Simulation summary

Formula	Symmetry	Method	Remark	E_f [eV/atom]
orthorhombic Au5Cu	Cmmm	DFT-r2SCAN	-	-0.02
ZrNiSi2	Cmcm	DFT-PBEsol	-	-0.84
Ti4GaC2S	P-6m2	PET-OMAD-S (machine-learned potential)	-	-1.11
rhombohedral Rh3In4	R-3m	r2SCAN+SOC	doubtful: it includes the strain energy of another functional's geometry	-0.49